At the PBEsol level, CHf2N2V (space group I4mm) (remark: not the ground state) shows a ⟨ρλ⟩ (orientational average) of 9.175 10⁻¹⁶ Ω m², a basal-plane resistivity scaling figure of merit (ρ_0λ) of 7.143 10⁻¹⁶ Ω m² and a ρλ figure of merit for c-axis transport of 21.27 10⁻¹⁶ Ω m². At the PBE+D3(BJ) level, S3SeVW (space group P3m1) shows a ⟨ρλ⟩ (orientational average) of 45.68 10⁻¹⁶ Ω m², a basal-plane resistivity scaling figure of merit (ρ_0λ) of 34.69 10⁻¹⁶ Ω m² and a ρλ figure of merit for c-axis transport of 124.8 10⁻¹⁶ Ω m².